First-principles data

Q: What does HSE06 give for Cd_Zr in ordered Hf0.5Zr0.5O2 in No. 2 (ordered alloy) (remark: this charge state isn't settled)?
A: The nearest-neighbor Cd-O distance (charge state +2) is 2.12 Å and the displacement of Cd from the lattice site in charge state +2 is 0.26 Å.

Task: estimate the DD-RSH-CAM result for Cd on Ti's site in rhombohedral BaTiO3 in R3m.
Answer: nearest-neighbor Cd-O distance (charge state 0) 2.20 Å, displacement of Cd from the lattice site in charge state 0 0.18 Å, nearest-neighbor Cd-O distance (charge state -2) 2.21 Å and displacement of Cd from the lattice site in charge state -2 0.12 Å